Formula; Space group; Functional; Remark; Result
CaFe4Al8; I4/mmm; r²SCAN; metallic, and in good metals electrons carry most of the heat; "electronic thermal conductivity by Wiedemann Franz at 300 K (PBEsol) 32 W/(m K); bulk over shear modulus 1.27; longitudinal sound speed 7.15 km/s; transverse sound speed 4.43 km/s; mean sound speed 4.89 km/s; Debye temperature 592 K; minimum lattice thermal conductivity 1.5 W/(m K)"
damiaoite (PtIn2); -; r²SCAN; metallic, and in good metals electrons carry most of the heat; "electronic thermal conductivity by Wiedemann Franz at 300 K 130 W/(m K); bulk over shear modulus 3.45; longitudinal sound speed 3.74 km/s; transverse sound speed 1.71 km/s; mean sound speed 1.93 km/s; Debye temperature 205 K; minimum lattice thermal conductivity 0.51 W/(m K)"
Pd5AuAs; P4/mmm, tetragonal; r²SCAN; metallic, and in good metals electrons carry most of the heat; "electronic thermal conductivity by Wiedemann Franz at 300 K 86 W/(m K); bulk over shear modulus 3.46; longitudinal sound speed 4.38 km/s; transverse sound speed 2.00 km/s; mean sound speed 2.25 km/s; Debye temperature 266 K; minimum lattice thermal conductivity 0.73 W/(m K)"
CaNi3ZnAl; P2/m, monoclinic; r²SCAN; metallic, and in good metals electrons carry most of the heat; "electronic thermal conductivity by Wiedemann Franz at 300 K 49 W/(m K); bulk over shear modulus 1.94; longitudinal sound speed 5.73 km/s; transverse sound speed 3.17 km/s; mean sound speed 3.53 km/s; Debye temperature 429 K; minimum lattice thermal conductivity 1.1 W/(m K)"
BaInGe; P3m1, trigonal; r²SCAN; metallic, and in good metals electrons carry most of the heat; "electronic thermal conductivity by Wiedemann Franz at 300 K 8.4 W/(m K); bulk over shear modulus 1.35; longitudinal sound speed 3.74 km/s; transverse sound speed 2.28 km/s; mean sound speed 2.52 km/s; Debye temperature 237 K; minimum lattice thermal conductivity 0.46 W/(m K)"
Ta4NiP; P4/mcc, tetragonal; r²SCAN; metallic, and in good metals electrons carry most of the heat; "electronic thermal conductivity by Wiedemann Franz at 300 K 13 W/(m K); bulk over shear modulus 1.89; longitudinal sound speed 5.24 km/s; transverse sound speed 2.91 km/s; mean sound speed 3.25 km/s; Debye temperature 388 K; minimum lattice thermal conductivity 0.99 W/(m K)"
Ba2Al7Sn; P-4m2, tetragonal; r²SCAN; metallic, and in good metals electrons carry most of the heat; "electronic thermal conductivity by Wiedemann Franz at 300 K 38 W/(m K); bulk over shear modulus 1.44; longitudinal sound speed 5.07 km/s; transverse sound speed 3.05 km/s; mean sound speed 3.37 km/s; Debye temperature 345 K; minimum lattice thermal conductivity 0.73 W/(m K)"
Nb4NiP; P4/mcc, tetragonal; r²SCAN; metallic, and in good metals electrons carry most of the heat; "electronic thermal conductivity by Wiedemann Franz at 300 K 10 W/(m K); bulk over shear modulus 1.94; longitudinal sound speed 6.52 km/s; transverse sound speed 3.61 km/s; mean sound speed 4.02 km/s; Debye temperature 479 K; minimum lattice thermal conductivity 1.2 W/(m K)"